DFT results

[DFT (PBE)] ZrHfN2Br2, 2D form, uniaxial strain ε_yy = +6%, y in-plane and ⊥ shortest lattice vector: computed minimum vertical band gap = 2.162 eV
[HSEsol] Na4BN2Cl (P4/mmm, tetragonal), at the lattice parameters of Cu4BN2Cl: computed minimum vertical band gap = 1.453 eV
[r2SCAN+D3(BJ)-ATM] ZnCaCd2Mg2O6 (Cm, monoclinic): computed minimum vertical band gap = 1.794 eV
[HSE06@PBE] Zn2HfSnO6 (R3): computed minimum vertical band gap = 4.577 eV